First-principles data

- Mn4Co5Ga (space group R-3m), wavelength: 300, thickness: 10: r2SCAN, for the best-conducting or the mean polarisation (remark: above a zero of ε1 at 1.66 eV that is too damped to count) first plasmon energy Ep (best-conducting or mean polarisation) 15.88 eV
- Ti₂NbGe₂ (space group P4/mbm, #127): r2SCAN, for the best-conducting or the mean polarisation (remark: above a zero of ε1 at 0.82 eV that is too damped to count) first plasmon energy Ep (best-conducting or mean polarisation) 19.18 eV
- SmZrSn (space group I4/mmm): r2SCAN, for the best-conducting or the mean polarisation (remark: above a zero of ε1 at 0.92 eV that is too damped to count) first plasmon energy Ep (best-conducting or mean polarisation) 14.12 eV
- TbS (space group Pm-3m, #221): r2SCAN, for the best-conducting or the mean polarisation (remark: above a zero of ε1 at 1.91 eV that is too damped to count) first plasmon energy Ep (best-conducting or mean polarisation) 18.08 eV
- ordered Mn₂Ga₀.₅Al₂.₅ (space group P4/mmm, #123): r2SCAN, for the best-conducting or the mean polarisation (remark: above a zero of ε1 at 1.06 eV that is too damped to count) first plasmon energy Ep (best-conducting or mean polarisation) 17.22 eV
- Fe₃GaSi₂ (space group P6/mmm, #191), wavelength: 413, thickness: 10: r2SCAN, for the best-conducting or the mean polarisation (remark: above a zero of ε1 at 0.47 eV that is too damped to count) first plasmon energy Ep (best-conducting or mean polarisation) 19.68 eV
- AgZn₅ (space group P-62m, #189): r2SCAN+rVV10, for the best-conducting or the mean polarisation first plasmon energy Ep (best-conducting or mean polarisation) 11.59 eV
- Sc₄TiN₅ (space group I4/mmm, #139): r2SCAN+rVV10, for the best-conducting or the mean polarisation first plasmon energy Ep (best-conducting or mean polarisation) 1.31 eV
- Ti₄Zn₂O (space group C2/m, #12): r2SCAN, for the best-conducting or the mean polarisation (remark: above a zero of ε1 at 2.60 eV that is too damped to count) first plasmon energy Ep (best-conducting or mean polarisation) 15.47 eV
- Ta₅Se₂ (space group I4/mmm, #139): r2SCAN, for the best-conducting or the mean polarisation (remark: above a zero of ε1 at 1.11 eV that is too damped to count) first plasmon energy Ep (best-conducting or mean polarisation) 22.19 eV
- HfBe₂ (space group P6/mmm, #191): r2SCAN, for the best-conducting or the mean polarisation (remark: above a zero of ε1 at 1.20 eV that is too damped to count) first plasmon energy Ep (best-conducting or mean polarisation) 18.21 eV
- VFeAs₂ (space group Pmc2₁, #26): r2SCAN, for the best-conducting or the mean polarisation first plasmon energy Ep (best-conducting or mean polarisation) 20.09 eV
- ZrTa3N4 (space group Pm-3m): r2SCAN, for the best-conducting or the mean polarisation first plasmon energy Ep (best-conducting or mean polarisation) 4.17 eV
- La₂Ni₅Cu₁₂ (space group R-3m, #166): r2SCAN, for the best-conducting or the mean polarisation (remark: above a zero of ε1 at 8.69 eV that is too damped to count) first plasmon energy Ep (best-conducting or mean polarisation) 10.99 eV
- rock-salt PaN: r2SCAN, for the best-conducting or the mean polarisation (remark: above a zero of ε1 at 1.38 eV that is too damped to count) first plasmon energy Ep (best-conducting or mean polarisation) 13.90 eV
- Y₃Te₃S (space group I4₁32, #214): r2SCAN, for the best-conducting or the mean polarisation (remark: above a zero of ε1 at 1.08 eV that is too damped to count) first plasmon energy Ep (best-conducting or mean polarisation) 16.40 eV
- BiPt₂Te₃ (space group P-3m1, #164): r2SCAN, for the best-conducting or the mean polarisation (remark: above a zero of ε1 at 9.68 eV that is too damped to count) first plasmon energy Ep (best-conducting or mean polarisation) 18.09 eV
- CaSc₃Ni₈ (space group R3m, #160): r2SCAN, for the best-conducting or the mean polarisation first plasmon energy Ep (best-conducting or mean polarisation) 9.78 eV
- InSn3 (space group I4/mmm): r2SCAN, for the best-conducting or the mean polarisation first plasmon energy Ep (best-conducting or mean polarisation) 12.72 eV
- BiIn₂Te₃ (space group Immm, #71): r2SCAN+rVV10, for the best-conducting or the mean polarisation (remark: above a zero of ε1 at 1.86 eV that is too damped to count) first plasmon energy Ep (best-conducting or mean polarisation) 14.48 eV
- Zr₄Ga₂S (space group C2/m, #12): r2SCAN, for the best-conducting or the mean polarisation (remark: above a zero of ε1 at 0.85 eV that is too damped to count) first plasmon energy Ep (best-conducting or mean polarisation) 16.89 eV
- TiRh3 (space group Pm-3m): r2SCAN, for the best-conducting or the mean polarisation (remark: above a zero of ε1 at 0.76 eV that is too damped to count) first plasmon energy Ep (best-conducting or mean polarisation) 9.70 eV
- CaMg₄Zn (space group Pmma, #51): r2SCAN, for the best-conducting or the mean polarisation first plasmon energy Ep (best-conducting or mean polarisation) 10.60 eV
- Sc₃Mg₂Zr (space group P4/mmm, #123): r2SCAN+rVV10, for the best-conducting or the mean polarisation first plasmon energy Ep (best-conducting or mean polarisation) 13.14 eV